Calculated properties

- wurtzite ZnO alloyed with Cd at 16.7% of the cation sites, cell and ions relaxed to zero stress, single Zn40Cd8O48 SQS cell: HSE06 (remark: not checked against measurements) ε⊥(0) relative to c at fixed strain 8.48, static dielectric constant along c at fixed strain 9.49
- the gas-phase dissociation Hf(SiCl3)Cl3⁺ (rearranged) → Hf(SiCl3)Cl2 + Cl⁺: ωB97M-V//ωB97X-D3(BJ) (remark: not checked against measurements) energy of dissociation at 0 K 9.79 eV
- a free-standing (010) film of 2 cation layers cut from non-polar orthorhombic (Pbcn) ZrO2, indexed on a 5.0 × 5.6 × 5.2 Å cell, bare: r²SCAN+rVV10 (remark: not checked against measurements; the Pbcn crystal isn't quite a minimum; the film left that phase as it relaxed, and what it became depends on the search) surface excess energy per unit area relative to the parent crystal, averaged over both sides 1.430 J/m2, total energy relative to the bulk m-phase (P21/c) 1305.6 meV per cation, magnitude of the vacuum-level offset between the two faces 0.00 eV
- gas-phase reaction InMe2(NH2) → InMe(NH2) + Me: PBE0-D3(BJ) (remark: not checked against measurements) bond dissociation enthalpy (BDE) at 298 K 259.0 kJ/mol, entropy of reaction, ΔS_rxn (T = 298 K, P = 1 bar) 158 J/(mol K)
- conversion of surface-bound Al(CH3)3I and MoO2I into surface-bound Al(CH3)2I and MoO2(CH3)I on Mo(321): harmonic transition-state theory on optB88-vdW//rev-vdW-DF2 (remark: the same calculation in rev-vdW-DF2 missed its lab check on barriers; only an estimate, as no saddle converged; further bonds break past the saddle) log10 of the forward rate constant in site⁻¹ s⁻¹ at 200 °C and unit coverages -1.3, log10 of the forward rate constant in site⁻¹ s⁻¹ at 300 °C and unit coverages 1.0, log10 of the forward rate constant in site⁻¹ s⁻¹ at 400 °C and unit coverages 2.6, log10 kb (s⁻¹ per site, unit coverages) at 300 °C -7.7
- hydrogenated amorphous silicon carbonitride (SiCN:H) with 39% H (modelled as Si36N22C28H54), reaction Si-C + H2S → Si-SH + H-C of one molecule with one Si-C bond, at one 1.84 Å bond picked as typical, with the attacked Si bonded to 2 N and 2 C, and the leaving C to 2 H and 2 Si at angles of 106°, 113° and 114° to the bond: PBE0-D3(BJ) on r²SCAN+rVV10 geometries (remark: the same calculation in r2SCAN+rVV10 missed its lab check on reaction energies; the glass is a bond-switching model) net reaction energy E_rxn (reference: molecule in vacuum and empty glass matrix, negative values favorable) 0.51 eV
- cubic BN, vacancy-indium pair (V_{B}–In_{B}), in the most stable geometry along its diffusion pathway: r2SCAN (remark: a rival form or path lies close; not checked against measurements) P_min (q = -3, EF at VBM), lowest principal value of the elastic dipole tensor Pij (P > 0 for expansion) 27.8 eV, intermediate principal value of the elastic dipole tensor (positive = expansive) for charge state -3, Fermi level at the VBM 52.8 eV, highest elastic dipole principal value for the defect with charge -3, Fermi level at the top of the valence band (expansion positive) 59.5 eV
- aqueous [Ga(NH3)5(H2O)]³⁺ ion, singlet octahedral complex: ωB97M-V/SMD//B3LYP-D4 with no outer waters Ga–NH3 Wiberg bond index 0.45, Ga–OH2 Wiberg bond index 0.32
- amorphous In2O3 (a-In2O3), In atom (neighbours O at 2.21, 2.23, 2.26, 2.27 and 2.32 Å; H at 1.86 Å; nearest metal In at 3.32 Å; 1.86 Å from the defect) at an O vacancy holding one H (charge +1; as H on metal; the missing O was bonded to 3 In; nearest metals In at 2.3 Å, In at 2.7 Å, In at 2.8 Å, In at 2.8 Å and In at 3.6 Å): r2SCAN (remark: such values missed their lab check, which had only other elements; a learned potential made the glass) ¹¹⁵In NMR quadrupolar coupling parameter C_Q -196 MHz, quadrupolar asymmetry parameter ηQ 0.69
- a-InGaZnO (In:Ga:Zn = 2:2:1), O atom (bonded to 1 In, 1 Ga and 1 Zn; 3.97 Å from the defect) at interstitial H (charge -1; as H on metal; nearest metals In at 2.0 Å, Ga at 2.1 Å, In at 2.2 Å, Ga at 2.6 Å and Ga at 3.0 Å): HSE06 on r²SCAN geometries (remark: such values missed their lab check; a learned potential made the glass; usually not the lowest form at this charge) ¹⁷O C_Q 4.87 MHz
- Ru(0001) with 1/4 ML of substitutional Cu in the topmost layer: r²SCAN+rVV10 (remark: the slab's magnetism may be an artefact; the added element's arrangement is assumed) work function Φ 5.0 eV
- the aqueous equilibrium [TiF4(H2O)2] + F⁻ ⇌ [TiF5(H2O)]⁻ + H2O: ωB97M-V/C-PCM//B3LYP-D4 with no outer waters (remark: the same calculation in ωB97M-V/SMD missed its lab check) base-10 logarithm of the binding constant K at 25 °C 19.8
- N_O in amorphous In-Zn oxide (In:Zn = 1:5), on a host O site, original nearest neighbours Zn (2.00 Å), Zn (2.11 Å), In (2.15 Å) and In (2.21 Å): DD-PBE0 (remark: a learned potential made the glass; not checked against measurements, and a related check on crystals missed; a single hole may be bound too weakly; one site in one model) Ec − ε(+/0) 0.58 eV, Ec − ε(0/-) 0.80 eV, ε(+/0) − Ev 2.32 eV, ε(0/-) − Ev 2.10 eV
- hydrogenated amorphous silicon carbide (SiC:H) with 42% H (modelled as Si40C44H60), reaction Si-Si + H2O → Si-OH + H-Si of one molecule with one Si-Si bond, at one 2.31 Å bond picked as typical, with the attacked Si bonded to 1 H, 2 C and 1 Si, and the leaving Si to 2 C and 2 Si at angles of 103°, 113° and 114° to the bond: rev-vdW-DF2 on r²SCAN+rVV10 geometries (remark: the same calculation in r2SCAN+rVV10 missed its lab check on reaction energies; the glass is a bond-switching model) net reaction energy E_rxn (reference: molecule in vacuum and empty glass matrix, negative values favorable) 0.48 eV
- amorphous Si3N4 with 4.3×10¹⁴ cm⁻² NH2 and 4.3×10¹⁴ cm⁻² NH, reaction N-H* + Ru(EtCp)2 → N-Ru(EtCp)* + EtCpH (Ru(EtCp)2 = bis(ethylcyclopentadienyl)ruthenium) at a full inhibitor layer of methanesulfonic acid (bound by MeSO3H + NH2* → CH3SO3* + NH3; 3.4 per nm²), less one molecule per cell,, lateral cell area 1.16 nm², under 10 Pa of gas: transition-state theory on optB88-vdW//r²SCAN+rVV10 (remark: not checked against measurements; a spectator ligand has slipped on or left its metal; an unconfirmed saddle; its edge-sharing tetrahedra may be unusually reactive; one patch of a glass that a learned potential made; the separated products may be too high; the slab has a lower form; with estimated vibrations) log10 of the net rate per site in s⁻¹ at 150 °C, ignoring competing reactions -26.0, log10 of the net rate per site in s⁻¹ at 250 °C, ignoring competing reactions -21.3, log10 of the net rate per site in s⁻¹ at 350 °C, ignoring competing reactions -18.1
- P42/mnm SnO2 with [Mo_Sn] = 1.1×10²¹ cm⁻³ (4.17% of Sn sites), non-SOC calculation, ordered array of neutral impurities, host at its undoped r2SCAN lattice constants: TASK on r²SCAN geometries (remark: not checked against measurements) mean energy of the majority-spin Mo d level in the conduction band (above the valence band edge) 3.05 eV, bottom of the majority-spin Mo d level in the conduction band (above the valence band edge) 3.04 eV, top of the majority-spin Mo d level in the conduction band (above the valence band edge) 3.07 eV, filling of the majority-spin Mo d level in the conduction band 0.0 %, share on Mo of the majority-spin Mo d level in the conduction band 77 %